Calculated properties

crystal & case & theory & remark & result \\
\hline
clean (110) surface of molybdenum & reaction Mo(CO)6 → Mo(CO)5* + CO* at a full inhibitor layer of hexanethiol (bound by HexSH → C6H13* + S* + ½ H2; 2.6 per nm²), surface cell area 1.54 nm², p = 10 Pa & transition-state theory on rev-vdW-DF2//r2SCAN+rVV10 & not checked against measurements; from a constrained structure, not a true saddle; other bonds change too; the inhibitors move aside, over an unknown barrier; the top may be a constrained point on the way into the layer; with estimated vibrations & activation energy of the reaction from the adsorbed state, from the local Arrhenius slope at 250 °C 0.67 eV; log10 k_fwd (k_fwd in s⁻¹, adsorbed reactant) at 250 °C 4.4; log10(k_−1/s⁻¹) for the reverse step at 250 °C -0.2; log10 of the one-way (forward) rate per site in s⁻¹ at 250 °C, with no reverse reaction -4.3 \\
a-SiO2 with a surface OH coverage of 4.1 per nm² & reaction O-H* + HfI4 → O-HfI3* + HI at a full inhibitor layer of acetic acid (bound by AcOH + OH* → C2H3O2* + H2O; 3.4 per nm²), less one molecule per cell,, surface cell area 1.45 nm², p = 10 Pa & transition-state theory on HSE06-D3(BJ)//r2SCAN+rVV10 & not checked against measurements; an unconfirmed saddle; one patch of a glass that a learned potential made; the slab has a lower form; with estimated vibrations & activation energy of the reaction from the adsorbed state, from the local Arrhenius slope at 250 °C 0.57 eV; log10 k_fwd (k_fwd in s⁻¹, adsorbed reactant) at 250 °C 7.6; log10(k_−1/s⁻¹) for the reverse step at 250 °C 8.7; log10 of the reactive sticking coefficient at 250 °C 0.0 \\
NH2/NH-terminated amorphous Si3N4 (4.3 NH2/nm², 4.3 NH/nm²) & reaction [C2H2N3]* + Ru(tmm)(CO)3 → [C2H2N3]Ru(tmm)(CO)2* + CO (Ru(tmm)(CO)3 = tricarbonyl(trimethylenemethane)ruthenium) at a full inhibitor layer of 1,2,4-triazole (bound by triazole + NH2* → C2H2N3* + NH3; 3.4 per nm²), less one molecule per cell,, surface cell area 1.16 nm², p = 10 Pa & transition-state theory on r2SCAN+rVV10 & not checked against measurements; from a constrained structure, not a true saddle; its edge-sharing tetrahedra may be unusually reactive; one patch of a glass that a learned potential made; the slab has a lower form; with estimated vibrations & activation energy of the reaction from the adsorbed state, from the local Arrhenius slope at 250 °C 1.05 eV; log10 of the first-order pre-exponential factor for reaction of the adsorbed species in s⁻¹ at 250 °C 13.5; log10 k_fwd (k_fwd in s⁻¹, adsorbed reactant) at 250 °C 3.3; log10(k_−1/s⁻¹) for the reverse step at 250 °C 12.0; log10 of the reactive sticking coefficient at 250 °C -7.5 \\
hydroxylated ZrO2(-111) in the monoclinic phase, with 4.5 bridging OH/nm² & reaction O-H* + Zr(NMe2)4 → O-Zr(NMe2)3* + HNMe2 (Zr(NMe2)4 = tetrakis(dimethylamido)zirconium) at a full inhibitor layer of bis(dimethylamino)dimethylsilane (bound by SiMe2(NMe2)2 + H* → SiC4H12N* + C2H7N; 2.3 per nm²), less one molecule per cell,, surface cell area 1.33 nm², p = 10 Pa & transition-state theory on r2SCAN+rVV10 & not checked against measurements; with estimated vibrations & activation energy of the reaction from the adsorbed state, from the local Arrhenius slope at 250 °C 0.44 eV; log10 of the first-order pre-exponential factor for reaction of the adsorbed species in s⁻¹ at 250 °C 13.1; log10 k_fwd (k_fwd in s⁻¹, adsorbed reactant) at 250 °C 8.9; log10(k_−1/s⁻¹) for the reverse step at 250 °C 8.0; log10 of the reactive sticking coefficient at 250 °C 0.0 \\
amorphous Al2O3 with 7.2 OH per nm² & reaction MoCl5 → MoCl4* + Cl* at a full inhibitor layer of benzotriazole (bound by benzotriazole + OH* → C6H4N3* + H2O; 3.6 per nm²), less one molecule per cell,, 1.11 nm² cell, gas at 10 Pa & transition-state theory on HSE06-D3(BJ)//r2SCAN+rVV10 & not checked against measurements; an unconfirmed saddle; one patch of a glass that a learned potential made; the slab has a lower form; with estimated vibrations & activation energy of the reaction from the adsorbed state, from the local Arrhenius slope at 400 °C 0.93 eV; log10 k_fwd (k_fwd in s⁻¹, adsorbed reactant) at 400 °C 6.3; log10 of the one-way (forward) rate per site in s⁻¹ at 400 °C, with no reverse reaction 2.6 \\
pristine (100) surface of TiN & reaction Ru(PhEt)(Et-chd) → Ru(PhEt)* + Et-chd* (Ru(PhEt)(Et-chd) = (1-ethyl-1,4-cyclohexadiene)(ethylbenzene)ruthenium) at a full inhibitor layer of acetic acid (bound by AcOH → C2H3O2* + ½ H2; 5.6 per nm²), surface cell area 1.78 nm², p = 10 Pa & transition-state theory on r2SCAN+rVV10 & not checked against measurements; a structure isn't fully relaxed; from a constrained structure, not a true saddle; its electronic state is in doubt; with estimated vibrations & activation energy of the reaction from the adsorbed state, from the local Arrhenius slope at 250 °C 4.89 eV; log10 of the first-order pre-exponential factor for reaction of the adsorbed species in s⁻¹ at 250 °C 13.9; log10 k_fwd (k_fwd in s⁻¹, adsorbed reactant) at 250 °C -33.2 \\
H-capped silicon (100)-(2×1) surface, one H on each atom of the dimers & reaction PH3 → PH2* + H* (opening one of the surface's Si-Si bonds), surface cell area 1.18 nm², p = 10 Pa & transition-state theory on HSE06-D3(BJ)//r2SCAN+rVV10 & r2SCAN+rVV10 missed its lab check on sticking probabilities & activation energy of the reaction from the adsorbed state, from the local Arrhenius slope at 250 °C 1.45 eV; log10 k_fwd (k_fwd in s⁻¹, adsorbed reactant) at 250 °C -2.5; log10(k_−1/s⁻¹) for the reverse step at 250 °C -2.7; log10 of the one-way (forward) rate per site in s⁻¹ at 250 °C, with no reverse reaction -10.4 \\
amorphous HfO2 with 6.7 OH per nm² & reaction O-H* + Ru(tmm)(CO)3 → O-Ru(CO)3(tmm·H)* (Ru(tmm)(CO)3 = tricarbonyl(trimethylenemethane)ruthenium) at a full inhibitor layer of trimethoxy(propyl)silane (bound by Si(nPr)(OMe)3 + H* → SiC5H13O2* + CH4O; 2.5 per nm²), less one molecule per cell,, 1.19 nm² cell, gas at 10 Pa & transition-state theory on r2SCAN+rVV10 & not checked against measurements; one patch of a glass that a learned potential made; with estimated vibrations & activation energy of the reaction from the adsorbed state, from the local Arrhenius slope at 250 °C 1.37 eV; log10 of the first-order pre-exponential factor for reaction of the adsorbed species in s⁻¹ at 250 °C 11.9; log10 k_fwd (k_fwd in s⁻¹, adsorbed reactant) at 250 °C -1.3; log10 of the reactive sticking coefficient at 250 °C -13.2 \\
Si0.5Ge0.5(100)-(2×1), with one H on each dimer atom & reaction Si-H* + BuSH → Si-SBu* + H2 (BuSH = butanethiol), 1.22 nm² cell, gas at 10 Pa & transition-state theory on ωB97M-V//r2SCAN+rVV10 & r2SCAN+rVV10 missed its lab check on sticking probabilities; one random arrangement of the alloy & activation energy of the reaction from the adsorbed state, from the local Arrhenius slope at 250 °C 1.88 eV; log10 k_fwd (k_fwd in s⁻¹, adsorbed reactant) at 250 °C -6.3; log10(k_−1/s⁻¹) for the reverse step at 250 °C -12.2; log10 of the reactive sticking coefficient at 250 °C -19.2 \\
clean (111) surface of copper & reaction MoCl5 → MoCl4* + Cl* at a full inhibitor layer of acetic acid (bound by AcOH → C2H3O2* + ½ H2; 6.7 per nm²), surface cell area 1.48 nm², p = 10 Pa & transition-state theory on r2SCAN+rVV10 & not checked against measurements; the adsorbed precursor is ionized, so this holds only at about one per cell; the inhibitors move aside, over an unknown barrier; with estimated vibrations & activation energy of the reaction from the adsorbed state, from the local Arrhenius slope at 400 °C 1.16 eV; log10 of the first-order pre-exponential factor for reaction of the adsorbed species in s⁻¹ at 400 °C 12.4; log10 k_fwd (k_fwd in s⁻¹, adsorbed reactant) at 400 °C 3.7; log10 of the one-way (forward) rate per site in s⁻¹ at 400 °C, with no reverse reaction -0.5 \\
bare Pt(111) & reaction [C2H4O]H* + MoO2Cl2 → [C2H4O]MoO2Cl* + HCl at a full inhibitor layer of ethanol (bound by EtOH → C2H5O* + ½ H2; 4.2 per nm²), less one molecule per cell,, 1.67 nm² cell, gas at 10 Pa & transition-state theory on rev-vdW-DF2//r2SCAN+rVV10 & not checked against measurements; a higher saddle may lie on the way; a lower path may exist; an unconfirmed saddle; with estimated vibrations & activation energy of the reaction from the adsorbed state, from the local Arrhenius slope at 400 °C 1.00 eV; log10 k_fwd (k_fwd in s⁻¹, adsorbed reactant) at 400 °C 5.7; log10(k_−1/s⁻¹) for the reverse step at 400 °C 10.0; log10 of the reactive sticking coefficient at 400 °C -6.5 \\
amorphous Si2N2O with 1.7 NH2, 3.4 OH and 3.4 NH per nm² & reaction O-H* + SiMe3(NMe2) → O-SiMe3* + HNMe2 (SiMe3(NMe2) = (dimethylamino)trimethylsilane), 1.18 nm² cell, gas at 10 Pa & transition-state theory on optB88-vdW//r2SCAN+rVV10 & r2SCAN+rVV10 missed its lab check on sticking probabilities; its edge-sharing tetrahedra may be unusually reactive; one patch of a glass that a learned potential made; the slab has a lower form & activation energy of the reaction from the adsorbed state, from the local Arrhenius slope at 250 °C 0.53 eV; log10 k_fwd (k_fwd in s⁻¹, adsorbed reactant) at 250 °C 6.3; log10(k_−1/s⁻¹) for the reverse step at 250 °C 0.2; log10 of the reactive sticking coefficient at 250 °C -3.7 \\
clean (0001) surface of ruthenium & reaction [C4H9S]* + HfI4 → I* + [C4H9S]HfI3 at a full inhibitor layer of butanethiol (bound by BuSH → C4H9S* + ½ H2; 5.7 per nm²), less one molecule per cell,, surface cell area 1.57 nm², p = 10 Pa & transition-state theory on r2SCAN+rVV10 & not checked against measurements; a lower path may exist; from a constrained structure, not a true saddle; the top may be a constrained point on the way into the layer; with estimated vibrations & activation energy of the reaction from the adsorbed state, from the local Arrhenius slope at 250 °C 1.61 eV; log10 of the first-order pre-exponential factor for reaction of the adsorbed species in s⁻¹ at 250 °C 12.7; log10 k_fwd (k_fwd in s⁻¹, adsorbed reactant) at 250 °C -2.7; log10 of the reactive sticking coefficient at 250 °C -14.7 \\
a-Ta2O5 with a surface OH coverage of 4.7 per nm² & reaction C6H6N* + H2O → aniline + OH* at a full inhibitor layer of aniline (bound by aniline + OH* → C6H6N* + H2O; 3.9 per nm²), surface cell area 1.27 nm², p = 10 Pa & transition-state theory on optB88-vdW//r2SCAN+rVV10 & r2SCAN+rVV10 missed its lab check on layers' densities and losses; one patch of a glass that a learned potential made; the slab has a lower form & activation energy of the reaction from the adsorbed state, from the local Arrhenius slope at 250 °C 0.46 eV; log10 k_fwd (k_fwd in s⁻¹, adsorbed reactant) at 250 °C 7.8; log10(k_−1/s⁻¹) for the reverse step at 250 °C 4.2; Arrhenius activation energy for desorption of the gaseous product at 250 °C 1.42 eV; lg(k_des/s⁻¹) for gaseous product desorption, T = 250 °C 4.6; log10 of the reactive sticking coefficient at 250 °C -1.4 \\
OH-terminated wurtzite ZnO(0001) with a bridging hydroxyl density of 5.6 nm⁻² & reaction MoO2Cl2 → MoO2Cl* + Cl*, surface cell area 1.08 nm², p = 10 Pa & transition-state theory on ωB97M-V//r2SCAN+rVV10 & r2SCAN+rVV10 missed its lab check on sticking probabilities; a higher saddle may lie on the way; a lower path may exist; includes a rearrangement of the surface; other bonds change too; the polar slab has an unscreened field & activation energy of the reaction from the adsorbed state, from the local Arrhenius slope at 250 °C 0.21 eV; log10 k_fwd (k_fwd in s⁻¹, adsorbed reactant) at 250 °C 10.7; log10 of the one-way (forward) rate per site in s⁻¹ at 250 °C, with no reverse reaction 4.2 \\
clean (110) surface of tungsten & reaction Mo(C6H6)2 → C12H11Mo* + H* (by C-H scission) at a full inhibitor layer of butanethiol (bound by BuSH → C4H9* + S* + ½ H2; 2.7 per nm²), surface cell area 1.48 nm², p = 10 Pa & transition-state theory on rev-vdW-DF2//r2SCAN+rVV10 & not checked against measurements; from a constrained structure, not a true saddle; the inhibitors move aside, over an unknown barrier; the top may be a constrained point on the way into the layer; the true top may be higher; with estimated vibrations & activation energy of the reaction from the adsorbed state, from the local Arrhenius slope at 250 °C 1.71 eV; log10 k_fwd (k_fwd in s⁻¹, adsorbed reactant) at 250 °C -4.5; log10(k_−1/s⁻¹) for the reverse step at 250 °C -0.7 \\
a-TiO2 with a surface OH coverage of 4.1 per nm² & reaction [C5H7O2]* + Ru(tmm)(CO)3 → [C5H7O2]Ru(tmm)(CO)2* + CO (Ru(tmm)(CO)3 = tricarbonyl(trimethylenemethane)ruthenium) at a full inhibitor layer of acetylacetone (enol) (bound by Hacac + OH* → C5H7O2* + H2O; 2.0 per nm²), surface cell area 1.46 nm², p = 10 Pa & transition-state theory on rev-vdW-DF2//r2SCAN+rVV10 & not checked against measurements; one patch of a glass that a learned potential made; with estimated vibrations & activation energy of the reaction from the adsorbed state, from the local Arrhenius slope at 250 °C 1.82 eV; log10 k_fwd (k_fwd in s⁻¹, adsorbed reactant) at 250 °C -4.8; log10(k_−1/s⁻¹) for the reverse step at 250 °C 9.7; Arrhenius activation energy for desorption of the gaseous product at 250 °C 0.11 eV; lg(k_des/s⁻¹) for gaseous product desorption, T = 250 °C 11.5; log10 of the reactive sticking coefficient at 250 °C -16.8 \\
wurtzite CoO(0001) with 5.7 bridging OH per nm² (a model of cobalt's native oxide) & reaction O-H* + HfCl4 → O-HfCl3* + HCl at a full inhibitor layer of butanethiol (bound by BuSH + OH* → C4H9S* + H2O; 5.7 per nm²), less one molecule per cell,, 1.40 nm² cell, gas at 10 Pa & transition-state theory on optB88-vdW//r2SCAN+rVV10 & not checked against measurements; from a constrained structure, not a true saddle; the top may be a constrained point on the way into the layer; this method nearly closes the oxide's gap; with estimated vibrations & activation energy of the reaction from the adsorbed state, from the local Arrhenius slope at 250 °C 1.04 eV; log10 k_fwd (k_fwd in s⁻¹, adsorbed reactant) at 250 °C 2.4; log10 of the reactive sticking coefficient at 250 °C -6.8 \\
Co(0001) with 1 ML of H in fcc hollow sites & reaction BuSH → SBu* + H* (by S-H scission; BuSH = butanethiol), surface cell area 0.84 nm², p = 10 Pa & transition-state theory on r2SCAN+rVV10 & this method missed its lab check on sticking probabilities & activation energy of the reaction from the adsorbed state, from the local Arrhenius slope at 250 °C 0.75 eV; log10 of the first-order pre-exponential factor for reaction of the adsorbed species in s⁻¹ at 250 °C 11.6; log10 k_fwd (k_fwd in s⁻¹, adsorbed reactant) at 250 °C 4.4; log10(k_−1/s⁻¹) for the reverse step at 250 °C 12.4; log10 of the reactive sticking coefficient at 250 °C -7.7 \\
AlN(0001) with a mixed 3:1 NH2:NH3 termination, one group on every top Al atom & reaction N-H* + MoO2(acac)2 → N-MoO2(acac)* + Hacac (MoO2(acac)2 = bis(acetylacetonato)dioxomolybdenum), surface cell area 1.00 nm², p = 10 Pa & transition-state theory on rev-vdW-DF2//r2SCAN+rVV10 & this method missed its lab check on sticking probabilities; a higher saddle may lie on the way; an unconfirmed saddle; an upper limit; crowded by its periodic images; from a constrained structure, not a true saddle; the polar slab has an unscreened field & activation energy of the reaction from the adsorbed state, from the local Arrhenius slope at 250 °C 1.85 eV; log10 k_fwd (k_fwd in s⁻¹, adsorbed reactant) at 250 °C -6.1 \\